Within HSE06, of the electrons alone, at long wavelengths, LuVO4 [C2/m] is found to have a refractive index anisotropy (Δn) of 0.009 and a RI of 1.868.